Relaxed structures from a DFT study of an O vacancy near the interface of SiO2 on 4H-SiC(1-100)

They can include metastable forms and reference structures, such as a clean host or a free molecule. Learned potentials proposed many of the starting structures, and made any amorphous part.

A periodic cell (C160H8O137Si224, charge -1, net moment 1 μB), relaxed in HSE06:
529
Lattice="12.3112 10.0772 0 -12.3112 10.0772 0 -0.1149 0.7693 25.09" pbc="T T T"
Si -4.685 5.162 0.2
Si 4.533 5.28 0.182
C -4.543 7.066 0.216
C 7.773 7.071 0.207
C -7.697 7.191 0.167
C 4.616 7.193 0.168
H -9.269 10.024 0.184
H 3.045 10.027 0.19
Si -4.678 15.242 0.187
Si 4.534 15.355 0.191
Si 1.485 5.292 0.328
C 1.498 7.182 0.253
Si 1.486 15.37 0.333
C 1.497 17.259 0.256
Si -1.558 5.141 0.372
C -1.563 7.033 0.379
Si -1.557 15.221 0.37
C -1.562 17.113 0.382
Si 3.033 2.784 1.126
C -3.156 4.537 1.143
Si -9.247 7.759 1.144
Si -6.139 7.767 1.069
Si 3.065 7.76 1.145
Si 6.175 7.769 1.068
Si -6.208 12.767 1.144
Si 3.034 12.86 1.136
C -3.154 14.616 1.139
C -6.229 14.653 1.053
C 6.079 14.65 1.067
Si -0.011 2.646 1.172
Si -3.122 2.693 1.245
C -0.005 4.533 1.188
C 3.041 4.677 1.192
Si -3.091 7.751 1.214
Si -0.025 7.757 1.196
Si 9.22 7.753 1.215
C -9.261 9.627 1.208
C -3.113 9.648 1.198
C -0.069 9.635 1.212
C 3.052 9.628 1.213
C 9.197 9.65 1.2
C -6.136 9.651 1.172
C 6.176 9.652 1.178
Si -0.009 12.723 1.173
Si -3.12 12.771 1.239
Si 6.102 12.766 1.156
C -0.005 14.61 1.188
C 3.041 14.753 1.198
Si -0.025 17.835 1.2
C -0.071 19.713 1.211
C 1.538 2.085 2.033
Si -7.712 10.278 2.03
Si 4.6 10.277 2.039
C -7.755 12.178 2.005
C 1.536 12.161 2.039
C 4.557 12.176 2.015
C -1.562 2.077 2.081
Si -10.805 10.269 2.052
Si -4.641 10.264 2.101
Si -1.581 10.26 2.11
Si 1.507 10.268 2.057
Si 7.67 10.264 2.11
Si 10.729 10.26 2.112
C -4.674 12.161 2.071
C -1.562 12.155 2.081
C 7.637 12.16 2.083
Si -6.196 5.213 2.887
Si -3.127 5.207 2.929
Si 6.117 5.216 2.88
C -6.157 7.113 2.862
C 3.061 7.136 2.929
C 6.156 7.114 2.863
Si -3.127 15.287 2.926
C 3.059 17.212 2.928
Si -0.023 5.198 2.96
Si 3.051 5.249 2.957
C -3.098 7.103 2.96
C -0.019 7.098 2.952
Si -0.023 15.275 2.961
Si 3.051 15.325 2.962
C -3.098 17.182 2.962
C -0.021 17.175 2.954
Si -1.564 2.699 3.841
Si 1.52 2.704 3.816
C -4.664 4.59 3.811
C -1.579 4.587 3.823
C 1.518 4.594 3.847
C 4.592 4.599 3.808
Si -7.702 7.749 3.79
Si -4.643 7.73 3.819
Si -1.558 7.728 3.847
Si 1.519 7.744 3.834
Si 7.669 7.733 3.826
Si 4.611 7.75 3.793
C -10.806 9.632 3.825
C -7.711 9.638 3.806
C 1.507 9.632 3.831
C 4.601 9.638 3.815
Si -7.736 12.785 3.797
Si -4.659 12.782 3.828
Si -1.565 12.778 3.841
Si 1.52 12.781 3.822
Si 4.576 12.783 3.807
Si 7.653 12.779 3.844
C -4.663 14.67 3.807
C -1.58 14.665 3.824
C 1.516 14.67 3.849
C 4.591 14.674 3.813
Si -1.559 17.805 3.85
Si 1.518 17.821 3.833
C -4.639 9.619 3.851
C -1.57 9.617 3.862
C 7.672 9.621 3.861
C 10.741 9.617 3.864
Si -0.025 0.181 4.727
C -0.019 2.078 4.702
Si -9.259 10.259 4.699
Si -6.184 10.262 4.708
Si -3.106 10.255 4.735
Si -0.025 10.258 4.729
Si 3.054 10.259 4.708
Si 6.126 10.262 4.724
Si 9.208 10.255 4.746
C -9.261 12.156 4.695
C -6.197 12.156 4.686
C -3.113 12.153 4.705
C -0.023 12.155 4.71
C 3.049 12.154 4.7
C 6.111 12.155 4.702
C 9.206 12.152 4.716
Si -4.651 5.219 5.596
Si -1.573 5.22 5.605
Si 1.509 5.225 5.623
Si 4.593 5.227 5.587
C -7.711 7.12 5.571
C -4.642 7.111 5.59
C -1.561 7.111 5.614
C 1.516 7.118 5.613
C 4.603 7.122 5.577
C 7.671 7.117 5.6
Si -4.65 15.304 5.593
Si -1.572 15.298 5.605
Si 1.509 15.299 5.624
Si 4.593 15.3 5.591
C -1.562 17.188 5.618
C 1.513 17.193 5.611
Si -0.027 2.703 6.474
C -3.105 4.589 6.485
C -0.04 4.594 6.5
C 3.056 4.595 6.494
Si -6.176 7.739 6.472
Si -3.104 7.735 6.492
Si -0.028 7.738 6.508
Si 3.063 7.741 6.488
Si 6.135 7.747 6.485
C -9.262 9.628 6.472
C -6.18 9.628 6.474
C -3.101 9.624 6.497
C -0.027 9.627 6.5
C 3.051 9.627 6.482
C 6.129 9.633 6.492
C 9.215 9.628 6.511
Si -9.266 12.781 6.466
Si -6.188 12.781 6.453
Si -3.112 12.78 6.473
Si -0.031 12.778 6.484
Si 3.046 12.78 6.471
Si 6.118 12.776 6.476
Si 9.214 12.776 6.491
C -6.189 14.669 6.466
C -3.106 14.67 6.485
C -0.041 14.667 6.502
C 3.055 14.67 6.493
C 6.121 14.664 6.472
Si -3.099 17.818 6.505
Si -0.028 17.814 6.511
Si 3.06 17.815 6.481
C -0.026 19.701 6.496
C 1.503 2.077 7.346
Si -7.721 10.259 7.346
C -7.722 12.155 7.317
C -4.652 12.154 7.338
C 4.572 12.155 7.345
C 7.667 12.154 7.341
C -1.545 2.082 7.37
Si -10.801 10.258 7.37
Si -4.642 10.259 7.363
Si -1.565 10.256 7.387
Si 1.513 10.258 7.378
Si 4.585 10.262 7.372
Si 7.673 10.263 7.383
Si 10.757 10.26 7.399
C -1.578 12.156 7.356
C 1.509 12.151 7.351
C -6.168 7.11 8.233
Si -6.187 15.307 8.237
Si 6.125 15.292 8.245
Si -3.106 5.218 8.271
Si -0.053 5.225 8.288
Si 3.057 5.226 8.282
C -3.104 7.111 8.261
C -0.035 7.116 8.289
C 3.067 7.117 8.27
C 6.144 7.121 8.252
Si -3.098 15.304 8.272
Si -0.046 15.292 8.292
Si 3.057 15.296 8.282
C -3.093 17.195 8.279
C -0.034 17.185 8.293
C 3.062 17.191 8.26
Si 1.491 2.7 9.114
C -4.652 4.59 9.108
C 1.492 4.591 9.144
Si -7.689 7.729 9.127
Si -4.641 7.738 9.142
C -10.804 9.624 9.145
C -7.715 9.616 9.104
C -4.636 9.626 9.128
C 4.588 9.627 9.137
Si -7.718 12.787 9.069
Si -4.657 12.783 9.104
Si -1.592 12.779 9.127
Si 1.5 12.766 9.121
Si 4.573 12.78 9.115
Si 7.677 12.773 9.114
C -4.654 14.67 9.095
C 1.497 14.656 9.146
Si -1.545 2.711 9.157
C -1.585 4.605 9.217
C 4.61 4.598 9.165
Si -1.588 7.729 9.181
Si 1.52 7.74 9.153
Si 4.621 7.744 9.153
Si 7.68 7.752 9.161
C -1.567 9.614 9.16
C 1.511 9.623 9.155
C 7.682 9.632 9.15
C 10.766 9.624 9.172
C -1.582 14.671 9.22
C 4.603 14.67 9.166
Si -1.566 17.814 9.206
Si 1.516 17.812 9.154
C -9.255 12.128 9.894
C -6.206 12.149 9.941
C 6.108 12.153 9.924
Si -9.249 10.231 9.991
Si 3.054 10.248 10.04
Si -6.185 10.267 9.973
Si -3.103 10.258 10.031
Si 6.134 10.276 10.011
Si 9.226 10.276 10.046
C -3.131 12.143 9.989
C -0.054 12.119 9.958
C 3.025 12.145 10.008
C 9.238 12.151 9.953
C -0.002 2.1 10.081
Si -0.032 10.234 10.05
Si -0.017 20.348 10.071
Si -4.657 15.313 10.845
Si -4.667 5.224 10.871
Si 1.479 5.24 10.913
C -7.644 7.116 10.9
C -4.638 7.131 10.92
C 1.519 7.134 10.931
C 4.658 7.127 10.938
C 7.686 7.13 10.938
Si 1.5 15.288 10.92
C 1.537 17.18 10.928
Si -1.617 5.236 11.046
Si 4.646 5.231 10.979
C -1.608 7.138 10.99
Si 4.661 15.293 10.974
C -1.58 17.191 11.024
Si -1.571 15.304 11.062
Si -9.277 12.782 11.591
C 3.032 4.593 11.732
C -6.178 9.687 11.731
Si -0.079 12.726 11.693
Si 6.176 12.732 11.691
Si 9.183 12.714 11.747
Si -6.249 12.753 11.695
Si 3.126 17.788 11.748
C -3.212 4.523 11.817
Si 3.102 7.728 11.786
Si -6.146 7.813 11.799
Si -0.036 7.759 11.801
Si 6.179 7.816 11.835
C -9.235 9.579 11.767
C 3.054 9.62 11.831
C -3.102 9.675 11.821
C 6.131 9.67 11.768
C 9.249 9.662 11.822
Si -3.127 12.747 11.759
Si 3.032 12.811 11.764
C -6.103 14.626 11.849
C -3.19 14.627 11.786
C 3.049 14.691 11.761
Si 0.003 17.839 11.819
Si -0.016 2.746 11.901
C -0.044 4.645 11.921
Si -3.153 7.8 11.858
C -0.023 9.626 11.876
C -0.009 14.608 11.876
C 6.204 14.633 11.853
Si -3.122 17.885 11.878
C -0.003 19.72 11.861
C 7.672 12.128 12.456
C 1.617 2.059 12.628
Si -7.72 10.285 12.624
Si 7.675 10.381 12.632
C -1.592 12.13 12.62
C -7.8 12.174 12.571
C -4.721 12.186 12.618
C 1.444 12.208 12.64
C 4.575 12.194 12.573
C -1.571 2.077 12.664
Si -10.737 10.235 12.665
Si -4.671 10.317 12.653
Si 1.533 10.286 12.729
Si 4.613 10.311 12.671
Si -1.566 10.271 12.766
Si 10.765 10.292 12.757
O -3.615 14.992 13.141
O -3.649 4.732 13.202
O 3.271 6.931 13.226
O 3.34 17.076 13.215
O -0.08 7.097 13.3
Si 2.981 5.34 13.434
O -5.974 7.549 13.425
Si 3.063 15.488 13.431
O -3.379 7.506 13.48
O 6.399 7.488 13.457
Si -5.159 14.513 13.515
O -3.324 17.62 13.505
Si 0.078 5.502 13.605
H -1.583 12.561 13.627
Si 7.066 14.482 13.589
H -1.679 2.473 13.681
Si 0.423 14.498 13.707
O 2.118 2.54 13.91
O -5.006 12.898 13.858
O 1.102 12.966 13.854
H -7.679 9.838 14.03
O 7.632 9.722 14.148
H 4.639 9.854 14.075
Si -8.555 12.863 14.1
O 1.56 5.251 14.184
O -10.57 9.742 14.201
O -4.692 9.697 14.158
Si 4.745 13.069 14.159
O 1.614 15.49 14.152
O 4 4.41 14.303
Si -4.686 8.061 14.314
Si 7.672 8.111 14.311
O 1.69 9.774 14.252
O 10.838 9.831 14.335
O 4.148 14.619 14.252
O -1.499 9.847 14.355
O 6.329 13.24 14.415
O -0.926 5.091 14.8
O -5.471 5.439 14.846
O -0.771 14.781 14.766
O -5.659 15.175 14.869
O 4.004 12.306 15.368
O -8.139 12.178 15.478
Si 1.761 19.104 15.644
O 2.784 7.771 15.727
Si 1.736 9.014 15.669
O 2.805 17.864 15.736
O 7.671 7.832 15.912
O -4.677 7.858 15.924
O 0.22 8.5 15.935
Si -1.133 9.4 15.875
O 0.238 18.607 15.909
Si -1.114 19.51 15.859
Si 6.133 15.343 16.305
Si -1.006 4.69 16.361
O -7.201 6.521 16.436
O 5.062 6.452 16.42
Si -1.031 14.637 16.36
Si -6.234 15.265 16.37
O -1.308 3.103 16.456
O -2.363 8.67 16.589
O -1.408 13.088 16.601
O -2.339 18.788 16.589
Si -8.313 7.595 16.824
Si 3.992 7.585 16.8
O -10.063 10.12 16.752
O 2.243 10.093 16.776
O -0.775 10.643 16.827
O 11.541 10.709 16.771
Si 4.096 13.024 16.82
O 5.376 13.991 16.815
Si -8.157 12.953 16.898
O -2.285 15.492 16.89
O 4.622 9.091 17.033
O -6.872 13.899 16.95
O 2.912 3.897 17.057
O -2.236 5.446 17.062
O -7.703 9.101 17.099
O 2.868 14.03 17.099
O 0.403 4.95 17.157
Si -3.814 8.364 17.225
Si 8.53 8.358 17.214
O 0.329 14.971 17.205
O -4.951 5.242 17.326
O -4.961 15.385 17.312
Si -0.618 2.043 17.46
Si -0.614 12.043 17.532
O 0.923 2.45 17.716
Si -8.76 10.196 17.723
Si 3.592 10.212 17.674
O 0.928 12.487 17.706
Si 1.507 3.955 17.829
O 4.137 11.733 17.814
O -8.195 11.702 17.932
Si 1.466 14.007 17.866
Si -3.521 15.604 17.942
Si -3.548 5.536 18.004
O 7.795 9.625 17.971
O -4.514 9.655 17.97
O 3.281 7.186 18.206
O 3.27 17.232 18.209
O -3.655 7.148 18.322
O -3.57 17.208 18.293
O -1.281 2.132 18.924
O -1.211 12.124 19.015
O -3.377 14.439 19.088
O -3.421 4.382 19.158
O -9.145 9.633 19.196
O 3.266 9.68 19.174
O 1.819 4.353 19.363
O 1.754 14.387 19.404
Si 3.354 8.098 19.541
Si -4.29 10.224 19.503
Si 8.024 10.213 19.498
Si -8.978 8.054 19.553
O 9.592 9.803 19.647
O -2.723 9.816 19.662
O -4.414 11.889 19.766
O 7.89 11.874 19.775
O -7.502 7.817 20.156
O 4.811 7.813 20.167
Si 8.551 13.341 20.311
Si -3.739 13.356 20.279
O 2.078 7.718 20.432
O -0.62 8.197 20.374
O -0.606 18.265 20.371
Si -1.034 2.186 20.522
O -5.303 9.34 20.472
O 7.012 9.34 20.475
O 2.085 17.704 20.461
Si -1.028 12.234 20.61
Si -1.655 9.391 20.791
Si -1.631 19.478 20.764
Si 1.215 4.369 20.86
Si 1.189 14.424 20.913
O 0.185 3.13 20.993
O 0.436 5.786 21.037
O -2.411 2.811 21.089
Si 0.632 7.395 21.063
Si -6.205 8.092 21.072
Si 6.108 8.099 21.078
O 11.536 10.752 21.056
O -2.414 12.905 21.096
O 0.184 13.172 21.104
O 0.396 15.835 21.082
Si 0.621 17.442 21.08
O 6.932 6.71 21.25
O -0.81 10.728 21.165
O -5.385 6.697 21.253
O -4.519 14.307 21.379
O 7.768 14.268 21.432
O 2.43 4.161 21.946
O -2.662 8.959 21.966
O 9.695 8.996 21.971
O 2.438 14.237 21.962
Si -4.529 5.652 22.169
Si -4.506 15.75 22.152
O -3.069 16.527 22.348
O -3.084 6.415 22.369
O -6.821 8.361 22.535
O 5.497 8.37 22.543
O 0.648 7.911 22.58
O 0.64 17.985 22.588
Si -2.945 7.875 23.091
O -9.37 8.981 23.143
O 2.945 8.983 23.142
Si -2.927 17.98 23.084
Si 2.739 4.517 23.497
Si 2.747 14.591 23.511
Si -7.832 8.935 23.631
Si 4.482 8.941 23.635
O -5.01 5.473 23.722
Si 1.417 8.799 23.666
O -11.545 10.305 23.707
O 0.774 10.306 23.712
O -4.981 15.55 23.706
Si 1.413 18.875 23.668
O 4.088 5.427 23.762
O -7.338 10.498 23.758
O 4.97 10.504 23.765
O 4.095 15.5 23.772
O 1.456 5.425 23.919
O -4.312 8.23 23.934
O 8.012 8.243 23.927
O -1.813 10.941 23.921
O 10.494 10.946 23.919
O -4.657 10.974 23.882
O 7.65 10.977 23.885
O 1.462 15.5 23.926
H -1.621 15.579 24.047
H -1.622 5.495 24.051
O -1.666 8.103 24.063
O -1.656 18.192 24.069
Si -0.329 1.036 24.587
O 2.86 3.27 24.568
Si -0.324 11.113 24.589
Si -6.131 11.193 24.573
Si 6.178 11.197 24.58
Si -3.236 11.28 24.626
Si 9.072 11.283 24.628
O 2.863 13.343 24.58
O -0.092 2.652 24.783
O -0.09 12.729 24.785
O -6.345 12.801 24.757
O 5.967 12.804 24.767
O -3.224 12.9 24.829
O 9.08 12.902 24.835
